Al2PBi (I-42d) (-1.5% uniaxial strain along [001]) was studied in HSE06, where its calculated electronic band gap equals 1.4 eV. Within GGA-PBEsol, HfCu5Al4 (#123) is found to have a mean density of states in a window of roughly ±0.2 eV centred on EF of 0.366 states/eV per atom, a c11 of 133.6 GPa, a c12 of 144.8 GPa, a c13 of 114.8 GPa, a c33 of 186.0 GPa and a c44 of 95.79 GPa. Ta2Pd (I4/mcm) was studied in PBEsol+DMFT, where its largest paramagnetic-state d-shell local moment at long times equals 0.000 μ_B, its maximum instantaneous local moment of a d shell equals 0.892 μ_B and its m*/m_band equals 1.004. Within r²SCAN, B3NP2 (#44) (+1.2% uniaxial strain along [001]) is found to have an energy difference ΔE with respect to the unstrained lattice of 1.668 meV per atom and a longitudinal stress in uniaxial tension (+) or compression (−) of 4.863 GPa. Within GGA-PBEsol, Sb3GaS4Te2 (Cm) is found to have a mean density of states in a window of roughly ±0.2 eV centred on EF of 0.246 states/eV per atom. Within r²SCAN, Cd3HgSn4S4 (#8) (remark: doubtful: the cells may differ in a second way, such as a distortion that only some of them made, so their differences needn't come from the stated change) is found to have a mean density of states in a window of roughly ±0.4 eV centred on EF of 0.196 states/eV per atom. CdHg2ZnTe4 (#160) was studied in LDA, where its E_f equals -0.3 eV atom⁻¹. Within r2SCAN+rVV10, MnAu2Ga (#225) (+2.4% uniaxial strain along [110]) is found to have a mean density of states in a window of roughly ±0.2 eV centred on EF of 0.355 states/eV per atom, an average band velocity magnitude at EF of 9.191 10⁵ m/s, a spin polarisation near the Fermi level of -21.04 % and a maximum atom-resolved spin moment of 4.203 μ_B.